Simulation summary

crystal & symmetry & case & method & remark & result & measured \\
\hline
Ru₂Co₃Si₁₀ & R-3m, No. 166 & - & PET-OMat-S (machine-learned potential) & - & modulus of rigidity (Hill average) 49.74 GPa; Hill-averaged Young's modulus 134.8 GPa; elastic stiffness c11 208.3 GPa; elastic stiffness c12 109.1 GPa; elastic stiffness c13 136.9 GPa; elastic stiffness c33 225.3 GPa & - \\
Al7PAs6 & R3m & -1% biaxial strain in the (0001) plane & PET-MAD-S 1.6 (machine-learned potential) & - & mean atomic volume 22.2 Å^3/atom & - \\
CoPd4Ni2Cu & P4mm & - & HSE06 & doubtful: the cell isn't fully relaxed & computed bandgap 0.00 eV & - \\
SO2 & Aea2 & - & evGW0@r²SCAN & - & computed bandgap 7.50 eV & - \\
CuBiO2 & P21/m & -0.75% biaxial strain in the (001) plane & PBEsol & - & mean atomic volume 15.8 Å^3/atom & - \\
Hf₃NbO₈ & Cmmm, No. 65 & +1% uniaxial strain along [001] & PBEsol & doubtful: a missing or small moment may come from starting with too little spin, or none & density of states within about 0.4 eV of the Fermi energy 0.400 states/eV per atom & - \\
La₄RhAu₂In & R-3m, No. 166 & - & PBEsol & - & density of states within about 0.2 eV of the Fermi energy 0.729 states/eV per atom & - \\
CuScSeTe & R3m, No. 160 & -1.5% uniaxial strain along [11-20] & r2SCAN & doubtful: the gap is so narrow that the bands may be crossed or inverted & computed direct band gap 0.970 eV & - \\
MnRh2Ga & Fm-3m & spins up-up-down-down & PBEsol & - & largest single-site spin moment (m_max) 3.518 μ_B; E − E(FM start) 49.41 meV per Mn atom; density of states within about 0.4 eV of the Fermi energy 0.693 states/eV per atom & - \\
Cs₃TlF₄ & R3m, No. 160 & - & AM05 & - & harmonic mean of the directional hole effective masses 1.242 m_0 & - \\
AgH₄C₂N₃Te₂ & P2₁/c, No. 14 & - & HSE06+D3(BJ) & - & computed direct band gap 3.273 eV; harmonic mean of the directional hole effective masses 1.290 m_0 & - \\
Zr₃Ni₄Ge₄ & Immm, No. 71 & - & r2SCAN & - & lattice constant a 3.917 Å; cell parameter along the b axis 6.501 Å; lattice parameter c 12.93 Å; density 8.057 g/cm^3; mean distance to the closest neighbouring atom 2.501 Å; minimum first-shell distance around Ni 2.385 Å & - \\
BeCdZnSe₃ & Imm2, No. 44 & - & PBEsol & - & enthalpy of formation -0.63 eV per atom & - \\
ordered Sn₀.₄Ge₀.₆Te & R-3m, No. 166 & - & r2SCAN & - & mean atomic volume 28.8 Å^3/atom & - \\
Cr4PdAlS8 & F-43m & spins up-up-down-down & r2SCAN & - & magnetic moment 0.00 μB per atom & - \\
RuTi₂O₆ & P312, No. 149 & +0.75% biaxial strain in the (0001) plane & r2SCAN & - & lattice constant a 4.965 Å; lattice parameter c 4.385 Å; density 5.194 g/cm^3; mean distance to the closest neighbouring atom 1.973 Å; minimum first-shell distance around Ru 1.990 Å; maximum first-shell Ru–neighbour separation r_max 1.990 Å & - \\
Sc₃IrZn₂ & P4/mmm, No. 123 & - & r²SCAN-L & - & density of states within about 0.2 eV of the Fermi energy 0.675 states/eV per atom & - \\
HfNbSiGe & P21/m & - & PBEsol & - & density of states within about 0.2 eV of the Fermi energy 0.425 states/eV per atom & - \\
ordered Hf₀.₅Zr₀.₅TiCN & C2/m, No. 12 & - & PBEsol+DMFT & - & maximum dynamically screened moment of a d shell in the paramagnetic state 0.192 μ_B; largest equal-time local magnetic moment of any d shell 1.474 μ_B; quasi-particle mass in units of the bare band mass 1.155 & - \\
FeMnCo2Pd8 & P-31m & - & r2SCAN & - & magnetic moment 1.15 μB per atom & - \\
ordered Mg₀.₅Zn₀.₅Pb₂SnSe₂S₂ & Pm, No. 6 & at 4 GPa & HSE06 & doubtful: the k-points may have missed a band edge, or a crossing of bands & computed direct band gap 1.086 eV & - \\
barium iron tantalate (Ba₂FeTaO₆) & Fm-3m, No. 225 & spins parallel & WC & - & mean atomic volume 13.3 Å^3/atom & - \\
In₅BN₅Sb & Cm, No. 8 & - & PBEsol & - & density of states within about 0.4 eV of the Fermi energy 0.161 states/eV per atom & - \\
In₃Ga₄SbAs₆ & R3m, No. 160 & - & PBEsol & - & enthalpy of formation -0.21 eV per atom & - \\
Sc2InSe4Cl & C2/m & - & PBEsol & - & modulus of rigidity (Hill average) 33.16 GPa; Hill-averaged Young's modulus 86.08 GPa; VRH Poisson's ratio 0.298; longitudinal wave velocity of the polycrystalline aggregate 4.616 km/s; transverse sound velocity vt of the polycrystalline aggregate 2.477 km/s & - \\
GdWO₄ & Cmmm, No. 65 & - & HSE06 & - & magnetic moment 1.33 μB per atom & - \\
strontium tin oxide (SrSnO₃) & Imma, No. 74 & +2% biaxial strain in the (100) plane & RS-DDH & - & computed bandgap 3.57 eV & unstrained SrSnO3 (Pnma): band gap 4.16 eV \\
TiIr7 & Fm-3m & - & PET-OMat-S (machine-learned potential) & - & mean atomic volume 14.5 Å^3/atom & - \\
YGa3 & Pm-3m & -3% biaxial strain in the (001) plane & PBEsol & without LO-TO splitting & highest Γ-point phonon frequency 234 1/cm & - \\
O3-sodium nickel dioxide & R-3m, No. 166 & - & r2SCAN & - & magnetic moment 0.25 μB per atom & - \\
BaNiPb₂ & Cmcm, No. 63 & -0.5% uniaxial strain along [100] & PBEsol & - & density of states within about 0.2 eV of the Fermi energy 0.685 states/eV per atom; strain energy 0.116 meV per atom; uniaxial tensile stress (negative in compression) -0.275 GPa & - \\
Pd6Cu & R-3 & - & GFN1-xTB (tight binding) & - & mean atomic volume 15.4 Å^3/atom & - \\